B3LYP-D4/C-PCM gives the first intermediate in the aqueous cleavage of the Si-N bond of Si(NHSiH3)2F-NHSiH3 (a cluster model of silicon nitride) by acid hydrolysis with H3O⁺ (3 further explicit waters, etchant at 1 mol/L, associative path; at this point: adduct) an internuclear distance of the scissile Si–N bond to the leaving group of 1.711 angstrom, a d(Si–O) of the new bond of 1.893 angstrom and an angle θ between the newly formed bond and the bond to the leaving group (LG) of 90 degrees.
B3LYP-D4/C-PCM predicts that the first transition state in the aqueous cleavage of the Si-N bond of Si(NHSiH3)2F-NHSiH3 (a cluster model of silicon nitride) by OH⁻ with N(CH3)4⁺ (3 further explicit waters, etchant at 1 mol/L, its parts already together, associative path; at this point: Si-O forms) has an internuclear distance of the scissile Si–N bond to the leaving group of 1.713 angstrom, an unsigned wavenumber of the imaginary mode of 87 cm⁻¹, a length of the forming Si–O bond of 2.860 angstrom and an angle between the forming bond and the leaving-group bond of 79 degrees.
ωB97X-D3(BJ) predicts that the transition state of the gas-phase reaction Ti(N(CH3)2)4 + cyclo[CH2SiH2CH2SiH2] → Ti(CH2SiH2CH2SiH2N(CH3)2)(N(CH3)2)3 (singlet path; second reactant: a molecular model of a carbosilane ring of two Si; surface modeled: a low-k organosilicate) (remark: another of the model's groups binds in the highest saddle, which may lie too low) has a length of the forming Si–N bond of 1.89 angstrom and a Mayer bond order of the forming Si-N bond of 0.71.
B3LYP-D4/C-PCM predicts that the second intermediate in the aqueous cleavage of the Si-N bond of Si(NH2)2-NH in the ring Si(NH2)2NH(SiH2NH) (a cluster model of silicon nitride) by HF (3 further explicit waters, etchant at 1 mol/L, associative path; at this point: adduct) has an internuclear distance of the scissile Si–N bond to the leaving group of 2.124 angstrom, a d(Si–F) of the new bond of 1.677 angstrom and an angle θ between the newly formed bond and the bond to the leaving group (LG) of 173 degrees.